{"compound": "orthorhombic Tl3PbBr5", "method": "DFT-HSE06", "calculated bandgap energy [eV]": 3.69}
{"compound": "orthorhombic NaPd3H2", "space_group": "Cmmm", "method": "DFT-r2SCAN", "formation enthalpy [eV per atom]": 0.02}